{"formula": "CaMg5Cu2", "sg": "Immm", "case": "(010) surface, 12.3 Å film", "xc": "DFT-HSE06", "calculated E_gap [eV]": 0.00}
{"formula": "PbSr₂Ge₂", "sg": "Cmmm", "case": "(100) face, 4.0 Å thin film", "xc": "rev-vdW-DF2", "remark": "doubtful: it includes the strain energy of another functional's geometry", "surface energy [J m⁻²]": 0.81}
{"formula": "Pb₂Co₂₅", "sg": "Immm", "case": "near configuration", "xc": "DFT-HSE06", "remark": "doubtful: the cells may be in different spin or electronic states, so their differences needn't come from the stated change", "DOS within ~0.4 eV of EF [states/eV per atom]": 0.260, "spin polarisation in the vicinity of the Fermi level [%]": -6.06, "total spin moment per cell [Bohr magnetons]": 46.48, "maximum local spin moment [Bohr magnetons]": 2.170}
{"formula": "ZrRh3Zn2", "sg": "P-3m1", "xc": "r2SCAN+SOC", "DOS within ~0.4 eV of EF [states/eV per atom]": 0.353}
{"formula": "V", "sg": "Fd3̄m", "case": "(001) face, 4.6 Å thin film", "xc": "vdW-DF", "electron work function [eV]": 3.13, "observed": "V (Im-3m): work function 4.12 eV (thermionic)"}
{"formula": "Ni8SnAs2", "sg": "P-1", "case": "(001) surface, 6.0 Å film", "xc": "PBEsol+DMFT", "long-time d-shell moment in the paramagnet (maximum over sites) [Bohr magnetons]": 0.230, "max. d-shell μ_inst [Bohr magnetons]": 1.006, "QP mass enhancement": 1.758}
{"formula": "ScY₂N₃", "sg": "Immm", "case": "(010) face, 9.5 Å thin film", "xc": "MS-PBEl", "remark": "doubtful: it includes the strain energy of another functional's geometry", "surface energy [J m⁻²]": 0.97}
{"formula": "GaRu₄Y₅", "sg": "P4/mmm", "case": "(110) face, 9.6 Å thin film", "xc": "r2SCAN+SOC", "electron work function [eV]": 3.57}
{"formula": "SnYF₇", "sg": "P2₁", "case": "erbium-for-yttrium substitution, 1 in every 4 substituted", "xc": "DFT-HSE06", "calculated gap between the highest occupied and lowest unoccupied levels [eV]": 7.270, "total spin moment per cell [Bohr magnetons]": 3, "maximum local spin moment [Bohr magnetons]": 2.961}
{"formula": "Li₂S", "sg": "Pnma", "case": "(010) face, 5.6 Å thin film", "xc": "HISS", "calculated E_gap [eV]": 4.42}
{"formula": "CdMgCs₂As₂", "sg": "P4̄m2", "xc": "DFT-r2SCAN", "average volume per atom [A^3/atom]": 31.5}
{"formula": "Sr₂Sb₂Te", "sg": "I4/mmm", "case": "(101) face, 8.3 Å thin film", "xc": "r2SCAN+SOC", "surface energy [J m⁻²]": 0.37}
{"formula": "In₇P₂As₂Sb₃", "sg": "I4̄m2", "case": "neutral native arsenic interstitial, relative to the pure elements, supercell of 28 atoms", "xc": "DFT-PBEsol", "formation enthalpy [eV]": 1.99}
{"formula": "NiCl₂", "sg": "P6₃mc", "case": "two-dimensional crystal, 3 monolayers", "xc": "DFT-HSE06", "net magnetization [μB/atom]": 0.67}
{"formula": "TiZrN", "sg": "C2/m", "case": "(010) face, 6.3 Å thin film", "xc": "DFT-r2SCAN", "calculated E_gap [eV]": 0.00}
{"formula": "Cr₂Se₂ClI", "sg": "Pmm2", "case": "two-dimensional crystal, 2 monolayers", "xc": "revTPSS", "net magnetization [μB/atom]": 1.00}
{"formula": "In₈IrLa₂", "sg": "Cmmm", "case": "strontium-for-lanthanum substitution, 1 in every 6 substituted", "xc": "SevenNet-0 (machine-learned potential)", "ΔE_sub [eV]": 0.68}
{"formula": "Al2S3", "sg": "R-3c", "xc": "OFR2", "average volume per atom [A^3/atom]": 17.1}
{"formula": "AuAg₂Na₃C₆", "sg": "C2/m", "xc": "PET-OMat-S (machine-learned potential)", "Hill-averaged shear modulus GH [GPa]": 19.63, "VRH-averaged elastic modulus E [GPa]": 51.01, "max. Γ phonon freq. (computed cell) [cm^-1]": 1983, "alloy formation enthalpy from the P4/mmm parent compounds NaAgC₂ and NaAuC₂ [meV/atom]": -1.363, "Poisson's ratio (Voigt–Reuss–Hill average)": 0.299, "vL (polycrystal) [km/s]": 4.124}
{"formula": "Ir₃Ba₂O₈", "sg": "C2/m", "xc": "MACE-MPA-0 (machine-learned potential)", "remark": "without LO-TO splitting", "highest phonon wavenumber at q = 0 (without LO–TO splitting) [cm^-1]": 542}
{"formula": "β-Y₂Si₂O₇", "sg": "C2/m", "case": "ruthenium-for-silicon substitution, dopant: Ru, 25%", "xc": "DFT-HSE06", "calculated largest gap near EF [eV]": 3.016, "calculated gap between the highest occupied and lowest unoccupied levels [eV]": 3.016}
{"formula": "Mn4Ag3AuCu4Al4", "sg": "P-43m", "xc": "DFT-PBEsol", "formation energy [eV per atom]": -0.03}
{"formula": "SrTeH₂F₄", "sg": "P1̄", "xc": "DFT-HSE06", "remark": "doubtful: it includes the strain energy of another functional's geometry", "alloy formation enthalpy from the C2/m parent compounds SrTeF₆ and SrTeH₆ [meV/atom]": 59.97}
{"formula": "Sc4Ru8Ga2AlIn", "sg": "I4/mmm", "xc": "DFT-PBEsol", "DOS within ~0.4 eV of EF [states/eV per atom]": 1.029, "alloy formation enthalpy from the P4/mmm parent compounds Sc₂Ru₄GaAl and Sc₂Ru₄GaIn [meV/atom]": -0.908}